triclinic Ag₂Zn₂AlGaSe₆ in P1 by r2SCAN+SOC (remark: doubtful: it includes the strain energy of another functional's geometry) -> excess enthalpy over a mechanical mixture of Cm AgZnGaSe₃ and Cm AgZnAlSe₃ 0.337 meV/atom
tetragonal HfTiAuCu intermetallic in P4mm, (110)-oriented surface, thickness t = 11.6 Å by DFT (PBEsol) -> work function φ 4.41 eV
orthorhombic Ba₅Ge₂Bi in Fmmm, Si substituting for Ge (Si(Ge)), 1 of 8 replaced by r2SCAN+SOC -> near-Fermi-level density of states (DOS, window half-width ≈ 0.4 eV) 0.439 states/eV per atom
n = 3 Ruddlesden–Popper Sr₄Ti₃O₁₀, Y substituting for Sr (Y(Sr)) (9-fold site), 25% Y doping by r2SCAN meta-GGA (remark: doubtful: the result may have an error that comes from the set-up or the analysis) -> avg. dopant–NN distance (9 neighbors) 2.591 Å
AgInZrTe3 in P21/m, (010) surface, 8.2 Å film by DFT (PBEsol) -> surface energy 0.44 J/m^2
cubic V₃Ir₄Al₈ intermetallic in Pm3̄m, neutral interstitial Al (Alᵢ), 30-atom supercell by r2SCAN meta-GGA -> near-Fermi-level density of states (DOS, window half-width ≈ 0.4 eV) 0.351 states/eV per atom, spin polarization P close to the Fermi level 35.61 %, net μ_spin per cell 16.41 Bohr magnetons, maximum site-projected spin moment 2.296 Bohr magnetons
trigonal Hf₂TiSe₃Te₃ in P3m1, neutral missing Te atom (v(Te)) (site 3 of 3), 36-atom supercell by r2SCAN+D3(BJ) -> mean outward displacement of first-shell atoms from the defect site 0.338 Å, maximum host-atom displacement Δr_max 0.366 Å
orthorhombic lead cadmium sulfide (Pb₄CdS₅) in Immm by DFT (PBEsol) -> formation energy -0.53 eV atom⁻¹
rhombohedral Sc₄PdZnAl₂ intermetallic in R3̄m, neutral Zn antisite on the Sc site (Zn(Sc)) (next to 4 Al, 1 Pd and 3 Zn), 32-site supercell, all Δμ = 0 relative to the elemental phases by r2SCAN+D3(BJ) -> E_f 0.96 eV
monoclinic Ag₃Al intermetallic in C2/c, Au substituting for Ag (Au(Ag)) (next to 8 Ag and 4 Al), 1 of 24 replaced by mBEEF -> near-Fermi-level density of states (DOS, window half-width ≈ 0.4 eV) 0.274 states/eV per atom
BiAsSe3 in R3m by mBEEF (remark: doubtful: it includes the strain energy of another functional's geometry) -> formation energy -0.12 eV atom⁻¹
Sc2Rh5CuB2 in P4/mbm, Li substituting for Cu, 1 in 4 by vdW-DF2 (remark: doubtful: it includes the strain energy of another functional's geometry) -> substitution energy E_sub -0.65 eV